{"formula": "Al1 Ir1", "sg": "Pm-3m", "case": "stoichiometric composition", "xc": "PBEsol + transition-state theory with r²SCAN vibrations", "remark": "the same calculation in r2SCAN missed its lab check on diffusion in compounds; pairs of vacancies form at almost no cost in this crystal; a lower path may exist", "Arrhenius activation energy at 300 °C of the net-transport (not tracer) diffusivity of Al [eV]": 2.55, "log10 of the net-transport (not tracer) diffusivity of Al in cm²/s at 100 °C": -37.3, "log10 of the net-transport (not tracer) diffusivity of Al in cm²/s at 300 °C": -25.2, "log10 of the net-transport (not tracer) diffusivity of Al in cm²/s at 400 °C": -21.9, "prefactor of the net-transport (not tracer) diffusivity of Al [cm²/s]": 0.002}